Calculated properties

Formula & System & Theory & Remark & Average effective coordination number (ECN) of zinc atoms & Average nearest-neighbor bond length of Zn [angstrom] & Average Bader charge of Zn [e] & Minimum distance r_min from Zn to the O vacancy site [angstrom] & Mean change in the vectors of bonds distant from the dopant sites [angstrom] \\
\hline
a free-standing (101) film of 6 cation layers cut from anatase (I41/amd) TiO2 & 2×1 cell, bare, doped with 1 Zn for Ti and 1 O vacancy per 39 Å² cell, dopants in the second cation layer & r2SCAN+rVV10 & not checked against measurements & 4.8 & 2.005 & 1.39 & 2.01 & 0.02 \\